the dissociation of adsorbed MoOCl2 into adsorbed MoCl2 and O on Mo(111) was studied in RPBE//rev-vdW-DF2 (remark: this method puts whole depositions too far uphill), where its reaction energy (each species adsorbed separately) equals 0.08 eV.
Within rev-vdW-DF2 on r²SCAN+rVV10 geometries, the reaction Si-O + HCl → Si-Cl + H-O of one molecule with one Si-O bond in amorphous-phase SiO2 (one scissile bond of 1.62 Å selected for a low-lying transition state, with 4 O around the target Si and 2 Si around the leaving O, whose other bond is at 128° to it) (remark: the same calculation in r2SCAN+rVV10 missed its lab check on reaction energies; a learned potential made the glass) is found to have a reaction energy (from the free gas and the empty glass, negative if favourable) of 0.52 eV.
Within HSE06-D3(BJ)//r²SCAN+rVV10, the reaction MoO2Br* + H2 → MoHOBr(OH)* on non-crystalline Si3N4 with 4.3 NH2 and 4.3 NH groups per square nanometre and MoO2Br grafted onto N by reaction of MoO2Br2 with a surface N-H group (HBr released) (supercell area of 1.16 nm²) (remark: not checked against measurements; its edge-sharing tetrahedra may be unusually reactive; one patch of a glass that a learned potential made; the precursor's own reaction is doubtful; the slab has a lower form) is found to have a reaction energy (from the separated reactants to the adsorbed products) of 0.55 eV.
Within r²SCAN+rVV10//rev-vdW-DF2, the formation of CN* and adsorbed atomic carbon from CCN* on silicon-terminated PtSi(011) in the b < a < c cell setting (remark: not checked against measurements) is found to have a reaction energy (each species adsorbed separately) of 1.04 eV.
The reaction MoF6 → MoF5* + F* at a full inhibitor layer of acetylacetone (enol) (bound by Hacac → C5H7O2* + ½ H2; 2.7 per nm²) on clean (110) surface of tungsten (supercell area of 1.48 nm²) was studied in optB88-vdW//r²SCAN+rVV10 (remark: not checked against measurements; the inhibitors move aside, over an unknown barrier), where its reaction energy (from the separated reactants to the adsorbed products) equals -1.93 eV.
Within r²SCAN+rVV10, the reaction HCl(g) → Cl* + H* (dissociative adsorption; Cl goes to the Ga adatom and H to the N rest atom) at an adatom and the nearest rest atom (bare Ga and bare N) on clean GaN(000-1)-2×2 with Ga adatoms (1.05 nm² cell) (remark: not checked against measurements) is found to have a reaction energy (from the separated reactants to the product) of -3.92 eV.
the reaction CHCHCHCHCH* → CHCHCHCHC* + H* on Rh(111) was studied in optB88-vdW//rev-vdW-DF2 (remark: not checked against measurements), where its reaction energy (each species adsorbed separately) equals -0.20 eV.
the conversion of adsorbed CH3NCHO and adsorbed oxygen into adsorbed CH3NCO and adsorbed OH on Cu(111) was studied in RPBE//rev-vdW-DF2 (remark: not checked against measurements), where its reaction energy (each species adsorbed separately) equals 0.34 eV.